An O interstitial defect in β-trisilicon tetranitride (in the lowest form on its migration path) was studied in DFT-PBEsol (remark: a rival form or path lies close; not checked against measurements), where its lowest diagonal component of the elastic dipole tensor in its principal axes, for charge state -2 and a Fermi level at the valence band edge (positive if it swells the crystal) equals -2.3 eV, its intermediate principal double-force moment of the defect (elastic dipole, positive = expansive), charge -2, Fermi level at the top of the valence band equals 2.7 eV and its largest principal value of the elastic dipole tensor in charge state -2 with the Fermi level at the VBM (positive for lattice expansion) equals 13.8 eV.
Within DFT-r2SCAN, a complex of C incorporated on the O sublattice and C incorporated on the O sublattice in baddeleyite (zirconium oxide) (in its lowest form at each charge) (remark: not checked against measurements) is found to have a minimum principal component of the elastic dipole tensor for q = 0 (positive = expansive) of 2.1 eV, a median of the three elastic dipole tensor eigenvalues for the defect with charge 0 (positive when the crystal tends to expand) of 8.4 eV and an elastic dipole tensor, max. principal value (q = 0, > 0 for expansion) of 19.8 eV.
Within RPBE, a vacancy on the Cu sublattice in C16 copper dialuminide (remark: not checked against measurements) is found to have an algebraically smallest eigenvalue of P_ij, the elastic dipole tensor (positive if the crystal expands) of -4.1 eV, an intermediate eigenvalue of the elastic dipole tensor (positive for lattice expansion) of -3.6 eV and a maximum eigenvalue of the elastic dipole tensor P_ij (positive = expansive) of -3.6 eV.
N on O's site next to a vacancy of O in monoclinic HfO2 in P21/c (in its lowest form at each charge) was studied in DFT-HSE06 (remark: the supercell may bias an open shell's anisotropy; not checked against measurements), where its minimum principal component of the elastic dipole tensor for q = 0 (positive = expansive) equals -1.4 eV, its median of the three elastic dipole tensor eigenvalues for the defect with charge 0 (positive when the crystal tends to expand) equals -0.9 eV and its elastic dipole tensor, max. principal value (q = 0, > 0 for expansion) equals 0.9 eV.
Within DFT-PBEsol, a complex of Mg incorporated on the Al sublattice and a vacancy on the Al sublattice in theta-aluminium oxide (in the lowest form on its migration path) (remark: a rival form or path lies close; the pair may not be bound; not checked against measurements) is found to have a lowest diagonal component of the elastic dipole tensor in its principal axes, for charge state -4 and a Fermi level at the valence band edge (positive if it swells the crystal) of -6.7 eV, an intermediate principal double-force moment of the defect (elastic dipole, positive = expansive), charge -4, Fermi level at the top of the valence band of 8.2 eV and a largest principal value of the elastic dipole tensor in charge state -4 with the Fermi level at the VBM (positive for lattice expansion) of 16.8 eV.
A Li interstitial defect in gallium mononitride (in its lowest form at each charge) was studied in DFT-r2SCAN (remark: not checked against measurements), where its lowest diagonal component of the elastic dipole tensor in its principal axes, for charge state +1 and a Fermi level at the valence band edge (positive if it swells the crystal) equals 4.3 eV, its intermediate principal double-force moment of the defect (elastic dipole, positive = expansive), charge +1, Fermi level at the top of the valence band equals 7.6 eV and its largest principal value of the elastic dipole tensor in charge state +1 with the Fermi level at the VBM (positive for lattice expansion) equals 7.6 eV.
Ag incorporated on the Si sublattice in α-quartz silicon(IV) oxide (in its lowest form at each charge) was studied in DFT-HSE06 (remark: the supercell may bias an open shell's anisotropy; not checked against measurements), where its lowest diagonal component of the elastic dipole tensor in its principal axes, for charge state -2 and a Fermi level at the valence band edge (positive if it swells the crystal) equals 0.6 eV, its intermediate principal double-force moment of the defect (elastic dipole, positive = expansive), charge -2, Fermi level at the top of the valence band equals 1.9 eV and its largest principal value of the elastic dipole tensor in charge state -2 with the Fermi level at the VBM (positive for lattice expansion) equals 10.6 eV.
Within RPBE, Be incorporated on the Ni sublattice in orthorhombic nickel monosilicide in Pnma (remark: not checked against measurements) is found to have an algebraically smallest eigenvalue of P_ij, the elastic dipole tensor (positive if the crystal expands) of -1.7 eV, an intermediate eigenvalue of the elastic dipole tensor (positive for lattice expansion) of -0.1 eV and a maximum eigenvalue of the elastic dipole tensor P_ij (positive = expansive) of 1.7 eV.
Ta incorporated on the Al sublattice in L12 scandium trialuminide in Pm-3m was studied in DFT-r2SCAN (remark: not checked against measurements), where its algebraically smallest eigenvalue of P_ij, the elastic dipole tensor (positive if the crystal expands) equals 2.4 eV, its intermediate eigenvalue of the elastic dipole tensor (positive for lattice expansion) equals 2.4 eV and its maximum eigenvalue of the elastic dipole tensor P_ij (positive = expansive) equals 7.5 eV.
F on C's site next to a vacancy of C in 4H-SiC in P63mc (in its lowest form at each charge) was studied in DFT-r2SCAN (remark: not checked against measurements), where its lowest diagonal component of the elastic dipole tensor in its principal axes, for charge state +1 and a Fermi level at the valence band edge (positive if it swells the crystal) equals -16.1 eV, its intermediate principal double-force moment of the defect (elastic dipole, positive = expansive), charge +1, Fermi level at the top of the valence band equals 7.2 eV and its largest principal value of the elastic dipole tensor in charge state +1 with the Fermi level at the VBM (positive for lattice expansion) equals 23.8 eV.
Within DFT-PBEsol, a B interstitial defect in C54 titanium disilicide in Fddd (in the lowest form on its migration path) (remark: not checked against measurements) is found to have an algebraically smallest eigenvalue of P_ij, the elastic dipole tensor (positive if the crystal expands) of 0.9 eV, an intermediate eigenvalue of the elastic dipole tensor (positive for lattice expansion) of 5.9 eV and a maximum eigenvalue of the elastic dipole tensor P_ij (positive = expansive) of 6.6 eV.
Within DD-r2SCAN, a complex of Cu incorporated on the Zn sublattice and a H interstitial defect in zinc monoxide (in its lowest form at each charge) (remark: not checked against measurements) is found to have a lowest diagonal component of the elastic dipole tensor in its principal axes, for charge state +1 and a Fermi level at the valence band edge (positive if it swells the crystal) of 3.8 eV, an intermediate principal double-force moment of the defect (elastic dipole, positive = expansive), charge +1, Fermi level at the top of the valence band of 9.7 eV and a largest principal value of the elastic dipole tensor in charge state +1 with the Fermi level at the VBM (positive for lattice expansion) of 9.8 eV.
A complex of a vacancy on the Hf sublattice and a H interstitial defect in zircon-type hafnium(IV) silicate (in its lowest form at each charge) was studied in DFT-HSE06 (remark: not checked against measurements), where its lowest diagonal component of the elastic dipole tensor in its principal axes, for charge state -3 and a Fermi level at the valence band edge (positive if it swells the crystal) equals 10.9 eV, its intermediate principal double-force moment of the defect (elastic dipole, positive = expansive), charge -3, Fermi level at the top of the valence band equals 12.9 eV and its largest principal value of the elastic dipole tensor in charge state -3 with the Fermi level at the VBM (positive for lattice expansion) equals 21.9 eV.
A complex of Ag incorporated on the Ti sublattice and a vacancy on the Ti sublattice in titanium(III) nitride (in the lowest form on its migration path) was studied in DFT-PBEsol (remark: a rival form or path lies close; not checked against measurements), where its algebraically smallest eigenvalue of P_ij, the elastic dipole tensor (positive if the crystal expands) equals 3.8 eV, its intermediate eigenvalue of the elastic dipole tensor (positive for lattice expansion) equals 6.1 eV and its maximum eigenvalue of the elastic dipole tensor P_ij (positive = expansive) equals 9.7 eV.
A complex of C incorporated on the As sublattice and a vacancy on the As sublattice in gallium monoarsenide (in its lowest form at each charge) was studied in DFT-HSE06 (remark: the pair may not be bound), where its lowest diagonal component of the elastic dipole tensor in its principal axes, for charge state -2 and a Fermi level at the valence band edge (positive if it swells the crystal) equals -28.1 eV, its intermediate principal double-force moment of the defect (elastic dipole, positive = expansive), charge -2, Fermi level at the top of the valence band equals -26.1 eV and its largest principal value of the elastic dipole tensor in charge state -2 with the Fermi level at the VBM (positive for lattice expansion) equals -12.5 eV.
Within DFT-HSE06, interstitial Zr in zinc-blende SiGe in F-43m (an ordered alloy, in the lowest form on its migration path) (remark: not checked against measurements) is found to have a minimum principal component of the elastic dipole tensor for q = 0 (positive = expansive) of 7.4 eV, a median of the three elastic dipole tensor eigenvalues for the defect with charge 0 (positive when the crystal tends to expand) of 8.9 eV and an elastic dipole tensor, max. principal value (q = 0, > 0 for expansion) of 8.9 eV.